Compound & Space group & Case & Functional & Result \\
\hline
fcc erbium dihydride & - & - & r2SCAN meta-GGA & mean Bader basin volume (Er) 15.9 Å³; mean Bader basin volume (H) 8.6 Å³ \\
C₆H₆N₂O & P2₁/c & - & r2SCAN with spin–orbit coupling & valence spin splitting 0.00 meV; valence spin splitting coefficient α 0.00 eV Å; conduction spin splitting 0.00 meV; conduction spin splitting coefficient α 0.00 eV Å \\
Ba₂AuSe & Cmcm & - & r2SCAN+rVV10 & volume 35 Å³/atom \\
RbVCl₃ & P6₃/mmc & - & r2SCAN with spin–orbit coupling & magnetic anisotropy constant -0.066 MJ/m³; magnetic anisotropy energy -0.052 meV per magnetic atom \\
BaAu₄Ge₁₂ & Im3̄ & - & r2SCAN meta-GGA & permittivity at 633 nm (ε1) 1.2; permittivity at 633 nm (ε2) 36 \\
Ba5Pd2Bi & I4/mcm & - & r2SCAN meta-GGA & plasma frequency 1.68 eV; rms Fermi velocity 2.23 ×10⁵ m/s; resistivity times mean free path 42.2 ×10⁻¹⁶ Ω m²; lowest plasma frequency 1.28 eV; highest plasma frequency 1.85 eV; resistivity times mean free path along best axis 35.4 ×10⁻¹⁶ Ω m² \\
C₁₀H₁₈O₂ & P2₁ & - & r2SCAN+rVV10 & hole mass (along b) 6.0 m_e; hole mass (along a) 8.7 m_e \\
Cs2BeCrS4 & Fddd & - & r2SCAN+rVV10 & formation energy -1.2 eV/atom \\
Ag₂NiPdO₄ & P2/m & - & r2SCAN+U & electrons per atom (filled shells, Ag 4d) 9.7; band centre from the Fermi level (filled shells, Ag 4d) -4.06 eV; electrons per atom (filled shells, Ni 3d) 8.2; band centre from the Fermi level (filled shells, Ni 3d) -3.25 eV; electrons per atom (filled shells, Pd 4d) 7.9; band centre from the Fermi level (filled shells, Pd 4d) -4.80 eV \\
Sc₄NiRh₂Ag & R3̄m & - & r2SCAN meta-GGA & field gradient Vzz (Ag) -1.38 ×10²¹ V/m²; field gradient's asymmetry (Ag) 0.00 \\
Li4SnS4 & Pnma & - & r2SCAN meta-GGA & electron mass (along b) 0.44 m_e; electron mass (along a) 3.0 m_e; electron mass (along c) 3.8 m_e \\
ZrTi₅Rh₆ & Cmmm & - & r2SCAN meta-GGA & states at the Fermi level per eV per atom of its element (Zr 4d) 0.90; states at the Fermi level per eV per atom of its element (Ti 3d) 0.98; states at the Fermi level per eV per atom of its element (Rh 4d) 0.37 \\
Am₂TiO₄ & I4/mmm & - & r2SCAN+U & interband ε2 (3 eV) 2.9; interband ε2 (5 eV) 3.8 \\
α-lead orthovanadate & C2 & - & r2SCAN shifted to the HSE06 gap & refractive index at long wavelengths 2.24; electronic permittivity 5.03; refractive index at 589 nm 2.33; birefringence at long wavelengths 0.125; birefringence at 589 nm 0.146; Abbe number 21 \\
Nb3W3Mo2 & Immm & - & r2SCAN meta-GGA & absorption of a small sphere in water (400 to 700 nm) 11 μm²/μm³; absorption of a small sphere in water (700 to 1350 nm) 3.9 μm²/μm³ \\
Ag₅Pd₂F₁₂ & P1̄ & - & r2SCAN meta-GGA & electron density of states mass 12 m_e; effective density of conduction states at 300 K 1.1e+21 per cm³; distance to the next conduction band of its spin 0.00 eV; hole mass 9.1 m_e; hole density of states mass 7.8 m_e; effective density of valence states at 300 K 5.5e+20 per cm³ \\
Ru₄ZnP₂ & Pnma & Mössbauer hyperfine parameters of 99Ru & r2SCAN meta-GGA & mean isomer shift against Ru metal -0.49 mm/s \\
BaSrAs & F4̄3m & - & r2SCAN+rVV10 & calculated band gap 0.0 eV \\
Li2CeSbSe4 & I-4m2 & - & r2SCAN meta-GGA & sizes of spin moments (with spin-orbit coupling, Ce) 0.97 μB \\
La2C2Se & C2/c & - & r2SCAN meta-GGA & elastic constant (C44) 25.6 GPa; elastic constant (C55) 42.9 GPa; elastic constant (C66) 62.3 GPa; elastic constant (C15) -1.7 GPa; elastic constant (C25) -19.0 GPa; elastic constant (C35) 19.2 GPa \\
Rh₄Cu₂B₃ & Amm2 & - & r2SCAN meta-GGA & reflectance (450 nm) 48 %; reflectance (550 nm) 52 %; reflectance (633 nm) 53 %; reflectance (650 nm) 54 % \\
protoenstatite (magnesium metasilicate) & - & - & r2SCAN meta-GGA & electron mass (along c) 0.44 m_e; electron mass (along b) 0.45 m_e; electron mass (along a) 0.46 m_e \\
Ca₂Rh₃PtGe₄ & P4̄m2 & - & r2SCAN meta-GGA & formation energy -0.8 eV/atom \\
Ni5(SeO3)4Br2 & P-1 & - & r2SCAN+U & elastic constant (C44) 24.5 GPa; elastic constant (C55) 25.0 GPa; elastic constant (C66) 37.5 GPa; elastic constant (C14) 4.9 GPa; elastic constant (C15) -2.8 GPa; elastic constant (C16) 4.4 GPa \\